Simulation summary

| compound | functional | remark | thermodynamic threshold energy at 0 K [eV] |
|---|---|---|---|
| gas-phase dissociative electron attachment e⁻ + PMe2(OiPr) → PMe2 + OiPr⁻ | ωB97M-V//ωB97X-D3(BJ) | not checked against measurements | 1.98 |
| the gas-phase dissociative ionization e⁻ + NbPhCl4 → NbPhCl3⁺ + Cl + 2 e⁻ | ωB97M-V//ωB97X-D3(BJ) | not checked against measurements | 10.19 |
| gas-phase dissociative ionization e⁻ + ScCl2(OtBu) → ScCl(OtBu)⁺ + Cl + 2 e⁻ | ωB97M-V//ωB97X-D3(BJ) | not checked against measurements | 11.44 |
| gas-phase dissociative ionization e⁻ + Ti(SiH3)(NMe2)3 → Ti(NMe2)3⁺ + SiH3 + 2 e⁻ | B2GP-PLYP-D3(BJ)//ωB97X-D3(BJ) | not checked against measurements | 8.01 |
| dissociative electron ionisation of isolated FeF(CO)3 (products: FeF(CO)2, CO⁺, 2 e⁻) | CCSD(T)//ωB97X-D3(BJ) | not checked against measurements; some of this molecule's thresholds have a large triples correction; a ground state's spin is unsure; spin-contaminated | 14.93 |